Calculated properties

interstitial H in amorphous In-Ga oxide (In:Ga = 2:1), charge -1, with H bonded to In at 1.87 Å, In at 1.99 Å, In at 2.43 Å, and 2.40 Å from the nearest O by r²SCAN (remark: a learned potential made the glass; this method's wavenumbers just missed their lab check) -> highest harmonic wavenumber of H 1420 cm-1, Bader charge of H -0.47 e
interstitial H in amorphous In-Ga-Zn oxide (In:Ga:Zn = 2:2:1), charge -1, with H bonded to In at 1.78 Å, In at 2.04 Å, and 2.53 Å from the nearest O by r²SCAN (remark: a learned potential made the glass; this method's wavenumbers just missed their lab check) -> highest harmonic wavenumber of H 1654 cm-1, Bader charge of H -0.43 e